[r2SCAN+D3(BJ)-ATM] barium calcium cadmium antimonide BaCaCdSb2 in Cmc2_1, no. 36, neutral Cd interstitial, supercell size: 30 atoms, reference: pure elements (remark: doubtful: it includes the strain energy of another functional's geometry): E_form = 1.2 eV
[HSE] Ba2CaAu in P4/mmm, neutral Au vacancy, 32-atom cell, from the pure elements (remark: doubtful: it includes the strain energy of another functional's geometry): E_form = 1.5 eV
[MS-PBEl] Ti6Ga2O in Fm-3m, neutral O interstitial, 36-atom cell, from the pure elements (remark: doubtful: it includes the strain energy of another functional's geometry): E_form = -2.6 eV
[PET-MAD-S 1.6 (machine-learned potential)] Al1 As1 Ga1 N1 in P222_1, no. 17, neutral vacancy on the As sublattice, supercell size: 32 atoms, reference: pure elements: E_form = -0.1 eV
[PET-MAD-S 1.6+D3(BJ) (machine-learned potential)] WMo3S4Se2Te2 in P3m1, neutral Se vacancy (site 2 of 2), 36-atom cell, from the pure elements: E_form = 2.9 eV
[GGA-PBEsol] Pb3SnS4 in R-3m, neutral Sn-on-Pb antisite (site 1 of 2), 32-atom cell, from the pure elements: E_form = 0.2 eV
[r2SCAN+D4] S1 Te3 Zn4 in Amm2, no. 38, neutral vacancy on the S sublattice, supercell size: 32 atoms, reference: pure elements (remark: doubtful: it includes the strain energy of another functional's geometry): E_form = 4.1 eV
[GGA-PBEsol] intermetallic Ag5Al in P4/mmm, no. 123, neutral vacancy on the Ag sublattice (site 2 of 3), 24-atom simulation cell, Ag-rich chemical potentials: E_form = 0.9 eV
[PET-OMat-S (machine-learned potential)] intermetallic Y3PtGa3 in P-1, no. 2, neutral vacancy on the Ga sublattice (next to 1 Ga and 1 Pt), supercell size: 28 atoms, reference: pure elements: E_form = 2.1 eV
[GGA-PBEsol] lithium osmium hydride Li4OsH6 in R-3c, no. 167, neutral Os on the Li site (6-fold site), supercell size: 44 atoms, reference: pure elements: E_form = 4.4 eV
[MACE-MPA-0 (machine-learned potential)] barium aluminum selenide BaAl4Se7 in Pc, no. 7, neutral Se interstitial, supercell size: 24 atoms, reference: pure elements: E_form = 1.2 eV
[GGA-PBEsol] intermetallic Pd3AgCu2 in P4/mmm, no. 123, neutral Cu on the Pd site (8-fold site), supercell size: 24 atoms, reference: pure elements: E_form = 0.0 eV
[GGA-PBEsol] C2 Ge6 Si7 Sn1 in Imm2, no. 44, neutral Cu interstitial, supercell size: 32 atoms, reference: pure elements: E_form = -0.2 eV
[r²SCAN] Ta2MoVS8 in Pmm2, neutral S vacancy (next to 1 Mo and 2 Ta), 24-atom cell, from the pure elements (remark: doubtful: it includes the strain energy of another functional's geometry): E_form = 3.1 eV
[OFR2] yttrium platinum palladium germanide Y2Pt3PdGe4 in P-4m2, no. 115, neutral vacancy on the Pt sublattice (4-fold site), supercell size: 30 atoms, reference: pure elements (remark: doubtful: it includes the strain energy of another functional's geometry): E_form = 1.8 eV
[PBEsol+D3(BJ)] As1 Ga2 In1 Sb2 in Pm, no. 6, neutral vacancy on the Ga sublattice (site 1 of 4), supercell size: 24 atoms, reference: pure elements (remark: doubtful: it includes the strain energy of another functional's geometry): E_form = 2.0 eV
[mBEEF] V2Ru in I4/mmm, neutral Ru vacancy, 27-atom cell, Ru-rich (remark: doubtful: it includes the strain energy of another functional's geometry): E_form = 3.5 eV
[LDA] As1 La2 Se1 in Pmmn, no. 59, neutral vacancy on the La sublattice (next to 2 As and 4 Se), supercell size: 32 atoms, reference: pure elements (remark: doubtful: it includes the strain energy of another functional's geometry): E_form = 3.5 eV
[r2SCAN+rVV10] MoVTe4 in P-3m1, neutral Te vacancy (site 4 of 4), 36-atom cell, from the pure elements: E_form = 2.1 eV
[r2SCAN+SOC] NaIn2GaF6 in Fm-3m, neutral Ga-on-Na antisite, 40-atom cell, from the pure elements: E_form = 3.8 eV
[HSE] As2 Ba1 Mn2 O1 in P4/mmm, no. 123, neutral vacancy on the Mn sublattice, supercell size: 24 atoms, reference: pure elements (remark: doubtful: it includes the strain energy of another functional's geometry): E_form = 1.5 eV
[r2SCAN+D3(BJ)-ATM] intermetallic SrAu4Zn6 in P-6m2, no. 187, neutral Zn on the Au site (8-fold site), supercell size: 33 atoms, reference: pure elements: E_form = 0.7 eV
[HSE] Cu2Ti3O8 in C2/m, neutral Ti vacancy (site 2 of 2), 26-atom cell, from the pure elements (remark: not the ground state; doubtful: it includes the strain energy of another functional's geometry): E_form = 16.0 eV
[GGA-PBEsol] intermetallic Pt8Ag in I4/mmm, no. 139, neutral B interstitial, 27-atom simulation cell, Pt-rich chemical potentials: E_form = -0.4 eV
[GGA-PBEsol] intermetallic BaMg6Zn4 in P-6m2, no. 187, neutral Mg interstitial, supercell size: 33 atoms, reference: pure elements: E_form = 1.6 eV
[PET-MAD-S 1.6 (machine-learned potential)] Ti13Co2 in P-1, neutral Ti-on-Co antisite, 30-atom cell, Ti-rich: E_form = 1.1 eV
[r²SCAN] indium gallium aluminum phosphide InGa5AlP7 in Imm2, no. 44, neutral vacancy on the Ga sublattice (site 3 of 5), supercell size: 28 atoms, reference: pure elements (remark: doubtful: it includes the strain energy of another functional's geometry): E_form = 4.7 eV
[r2SCAN+SOC] intermetallic WPt12 in Im-3, no. 204, neutral C interstitial, 26-atom simulation cell, W-rich chemical potentials (remark: doubtful: it includes the strain energy of another functional's geometry): E_form = 2.0 eV
[GGA-PBEsol] Al1 As2 Ga2 P1 in P3m1, no. 156, neutral vacancy on the Al sublattice (next to 1 As and 3 P), supercell size: 48 atoms, reference: pure elements (remark: doubtful): E_form = 4.3 eV
[GGA-PBEsol] intermetallic RuCu3Zn4 in P4/mmm, no. 123, neutral Ru on the Zn site, supercell size: 32 atoms, reference: pure elements: E_form = 1.0 eV
[mBEEF] intermetallic Mg3ZrIr4 in Im-3m, no. 229, neutral vacancy on the Mg sublattice, supercell size: 32 atoms, reference: pure elements (remark: doubtful: it includes the strain energy of another functional's geometry): E_form = 4.2 eV
[HSE] intermetallic Ba2Au4Zn3Ga in P-4m2, no. 115, neutral vacancy on the Au sublattice (site 1 of 3), supercell size: 30 atoms, reference: pure elements (remark: doubtful: it includes the strain energy of another functional's geometry): E_form = 0.9 eV